Computed values

We ran PBEsol+U on a (001) slab of Tm (around 8 angstroms thick, outermost thulium swapped out for yttrium) and found that its largest local magnetic moment (spin contribution) is 1.091 μ_B.